Computed values

* rearranged form of amorphous SiO2 with OH, recoil ejection of O from the surface, T = 0 K, cell area A = 1.45 nm², outward recoil ⊥ surface, O bound to 2 substrate Si atoms, height −1.59 Å relative to the topmost atom: DFT (r2SCAN) (remark: a learned potential made the glass) mean length of its O-Si bonds to the surface (before the kick) 1.63 Å, Bader charge on the kicked O atom before the kick -1.61 e, mean Bader charge on the bonded Si neighbors before the kick 3.23 e